Calculated properties

Q: What does r²SCAN on HSE06 geometries give for a carbon-on-silicon antisite defect neighboring a chlorine substitutional on carbon in 4H-silicon carbide (4H polytype, charge 0, spin 1/2, on the hexagonal site of C and the quasi-cubic site of Si, about Cs symmetry, nucleus: Si with 4 C at 1.88 to 1.89 Å, 2.65 Å from the atom with the most spin)?
A: The net spin on the atom (in its Voronoi cell) is 0.054 electrons.

Q: What does DD-PBE0 on HSE06 geometries give for a lanthanum substitutional on hafnium neighboring a tungsten substitutional on hafnium in HZO [Pc, monoclinic] (polar orthorhombic phase, Hf and Zr in alternate (001) planes, charge -1, spin 1, about C1 symmetry, nucleus: Zr with 7 O at 2.03 to 2.26 Å, 3.45 Å from the atom with the most spin)?
A: The net spin on the atom (in its Voronoi cell) is 0.005 electrons.

Task: estimate the PBEsol on HSE06 geometries result for substitutional indium neighboring interstitial chromium in silicon-I (charge +1, spin 2, about Cs symmetry, nucleus: Si with 4 Si at 2.32 to 2.42 Å and 1 Cr at 2.52 Å, 2.52 Å from the atom with the most spin, mean of 2 alike).
Answer: net spin on the atom (in its Voronoi cell) 0.095 electrons

Task: estimate the r²SCAN on HSE06 geometries result for an aluminum substitutional on zirconium neighboring a tantalum substitutional on zirconium in monoclinic zirconia [P2$_1$/c, monoclinic] (charge -1, spin 1/2, about C1 symmetry, nucleus: Zr with 7 O at 2.04 to 2.28 Å, 3.4 Å from the atom with the most spin).
Answer: net spin on the atom (in its Voronoi cell) 0.008 electrons

Q: What does PBEsol on HSE06 geometries give for a copper substitutional on germanium in rutile germanium dioxide (charge -2, spin 1/2, about C2h symmetry, nucleus: Cu with 6 O at 1.95 to 2.05 Å, part of the defect and with the most spin)?
A: The net spin on the atom (in its Voronoi cell) is 0.704 electrons.

Task: estimate the DFT-HSE06 result for a zinc substitutional on tin neighboring a zinc substitutional on tin in rutile tin dioxide (charge -3, spin 1/2, about Cs symmetry, nucleus: Sn with 6 O at 2.05 to 2.07 Å, 4.81 Å from the atom with the most spin, mean of 2 alike).
Answer: net spin on the atom (in its Voronoi cell) 0.000 electrons

Q: What does DD-PBE0 on HSE06 geometries give for an oxygen substitutional on phosphorus neighboring an oxygen substitutional on phosphorus in zinc-blende indium phosphide (charge +1, spin 1/2, about Cs symmetry, nucleus: P with 4 In at 2.56 to 2.57 Å, 6.65 Å from the atom with the most spin, mean of 2 alike) (remark: this charge is never the stable one)?
A: The net spin on the atom (in its Voronoi cell) is 0.011 electrons.

Q: What does DFT-HSE06 give for a magnesium substitutional on hafnium neighboring a magnesium substitutional on hafnium in ferroelectric orthorhombic hafnium oxide (charge -1, spin 1/2, about C1 symmetry, nucleus: Mg with 7 O at 1.95 to 2.35 Å, part of the defect, 2.06 Å from the atom with the most spin) (remark: this charge is never the stable one; the electron may be partly the host's own)?
A: The net spin on the atom (in its Voronoi cell) is -0.002 electrons and the net p spin on the atom (in its PAW sphere) is -0.001 electrons.

Q: What does r²SCAN on HSE06 geometries give for Al on Ti's site next to Ga on Ti's site in rutile TiO2 [P42/mnm] (charge -1, spin 1/2, about C1 symmetry, nucleus: O with 2 Ti at 1.89 to 1.99 Å and 1 Al at 1.94 Å, 2.69 Å from the atom with the most spin, mean of 2 alike) (remark: this charge is never the stable one)?
A: The net spin on the atom (in its Voronoi cell) is 0.035 electrons.

Q: What does r²SCAN on HSE06 geometries give for a magnesium substitutional on silicon neighboring a titanium substitutional on silicon in beta-silicon nitride (charge -1, spin 1/2, about C1 symmetry, nucleus: Si with 4 N at 1.72 to 1.74 Å, 1.74 Å from the atom with the most spin, the higher in isotropic coupling's size of 2 such)?
A: The net spin on the atom (in its Voronoi cell) is -0.001 electrons.

Task: estimate the DD-PBE0 on HSE06 geometries result for Mn on Si's site in Si2N2O [Cmc21] (charge 0, spin 3/2, about C1 symmetry, nucleus: Mn with 1 O at 1.77 Å and 3 N at 1.81 to 1.84 Å, part of the defect and with the most spin).
Answer: net spin on the atom (in its Voronoi cell) 2.912 electrons

Q: What does r²SCAN on HSE06 geometries give for a germanium substitutional on aluminum neighboring a silicon substitutional on aluminum in w-aluminum nitride (charge +1, spin 1/2, about Cs symmetry, nucleus: Al with 4 N at 1.88 to 1.90 Å, 3.16 Å from the atom with the most spin, mean of 2 alike) (remark: this charge is never the stable one)?
A: The net spin on the atom (in its Voronoi cell) is 0.008 electrons.